Ir (space group Fm-3m), solute Al on the (111) surface, unreconstructed, with the B step (close-packed, with a triangular microfacet), on the vicinal (332) surface with terraces 12.5 Å wide, one Al per 8.1 Å of step, relative to Al in place of a top-layer Ir atom in the terrace's middle by DFT-PBEsol (remark: not checked against measurements) → relative energy of the solute on a step-edge Ir lattice site -0.50 eV, E_site (solute replacing top-layer Ir at the step foot) 0.47 eV, site energy E_site as an adatom attached to the step edge (bulk reference for the extra host Ir atom) -0.06 eV, energy of the terrace adatom site, with the extra Ir atom at its bulk chemical potential 0.84 eV
gallium antimonide (space group F-43m), Li_i at a (110) anti-phase boundary (APB), charge state +1, relative to its most stable bulk site by r²SCAN (VASP) (remark: not checked against measurements) → site energy ΔE with a coordination shell of 2 Ga and 4 Sb, 0.0 Å from the central plane of the planar defect 0.386 eV, site energy ΔE with a coordination shell of 1 Ga and 3 Sb, 1.0 Å from the central plane of the planar defect 0.037 eV, site energy ΔE with a coordination shell of 3 Ga and 1 Sb, 1.1 Å from the central plane of the planar defect 0.011 eV, site energy ΔE with a coordination shell of 4 Ga and 6 Sb, 3.2 Å from the central plane of the planar defect -0.043 eV, site energy at 3.3 Å from the fault center with 4 Sb neighbors 0.212 eV, site energy at 5.4 Å from the fault center with 4 Sb neighbors 0.081 eV